Calculated properties

## tetragonal MnFe2PtN [#123]
r²SCAN results
absolute local spin moment on Mn including SOC: 3.17 μB
absolute local spin moment on Fe including SOC: 2.72 μB
absolute local spin moment on Pt including SOC: 0.41 μB
net spin moment with SOC: 9.60 μB per formula unit

## cubic TiCoPtZn [#216]
r²SCAN results
absolute local spin moment on Co including SOC: 1.60 μB

## monoclinic Cs3NpCl8 [#9]
r²SCAN+U results
absolute local spin moment on Np including SOC: 2.05 μB
net spin moment with SOC: 1.88 μB per formula unit

## monoclinic Li2USe3 [#12]
r²SCAN results
absolute local spin moment on U including SOC: 1.88 μB
net spin moment with SOC: 1.89 μB per formula unit

## NaYbGeO4 [Pnma]
r²SCAN results
absolute local spin moment on Yb including SOC: 0.87 μB
net spin moment with SOC: 0.92 μB per formula unit

## trigonal CoCrTeO6 [#163]
r²SCAN+U results
absolute local spin moment on Co including SOC: 2.70 μB
absolute local spin moment on Cr including SOC: 1.92 μB
net spin moment with SOC: 1.00 μB per formula unit

## monoclinic Rb3PaPu2Te6 [#12]
r²SCAN+rVV10 results
absolute local spin moment on Pa including SOC: 1.09 μB
absolute local spin moment on Pu including SOC: 5.04 μB
net spin moment with SOC: 11.62 μB per formula unit

## NiPdCuAu [I-4m2]
r²SCAN results
absolute local spin moment on Ni including SOC: 0.88 μB
net spin moment with SOC: 0.96 μB per formula unit

## cubic MgUF6 [#225]
r²SCAN+U results
absolute local spin moment on U including SOC: 1.57 μB
net spin moment with SOC: 1.90 μB per formula unit

## HfV2Fe9 [R-3m]
r²SCAN results
absolute local spin moment on Hf including SOC: 0.40 μB
absolute local spin moment on V including SOC: 2.28 μB
net spin moment with SOC: 16.01 μB per formula unit

## orthorhombic PuFeH4 [#63]
r²SCAN results
absolute local spin moment on Pu including SOC: 4.16 μB
absolute local spin moment on Fe including SOC: 1.84 μB

## Ta3V4Sn [P4/mmm]
r²SCAN results
absolute local spin moment on V including SOC: 1.28 μB

## monoclinic Ir2VTe6 [#12]
r²SCAN results
absolute local spin moment on V including SOC: 2.12 μB

## LuNpO4 [R-3m]
r²SCAN results
absolute local spin moment on Np including SOC: 1.70 μB
net spin moment with SOC: 1.90 μB per formula unit

## tetragonal RaFeBr4 [#98]
r²SCAN+U+rVV10 results
absolute local spin moment on Fe including SOC: 3.55 μB

## monoclinic CsReCl2F6 [#14]
r²SCAN results
absolute local spin moment on Re including SOC: 0.88 μB
net spin moment with SOC: 1.94 μB per formula unit